Calculated properties

## Cl-terminated Si(111) (one Cl per top-layer Si atom), Si atom (in SiH3; bonded to 3 H, and to Cl of the surface) of reacted Si2H6 (split into SiH3 (on Si) and ClH3Si (with Cl from the slab, with no bond to the surface)), surface concentration Γ = 0.87 nm⁻²
r2SCAN on r2SCAN+rVV10 geometries results
remark: other products may be lower
Bader atomic charge q(Si) in the electronic ground state: 2.68 e
final-state partial charge on Si from Bader analysis, including the charge of the core hole: 1.84 e
increase in the adsorbate's Bader electron population with the core hole (an overestimate of the charge transfer): 0.54